First-principles data

[r2SCAN+rVV10] H-passivated GaN(0001), except at the reaction site, reaction C2H5* → H* + C2H4(g) (β-hydride elimination; the group's β H atom goes to a surface Ga atom that is two bonds from its site) at two neighbouring top atoms (Ga-C2H5 and Ga-H), H on three top atoms in four, 1.05 nm² cell: ΔE_ZPE of activation = -0.13 eV, difference in zero-point energy between the separated products and the reactant state (products minus reactant) = -0.18 eV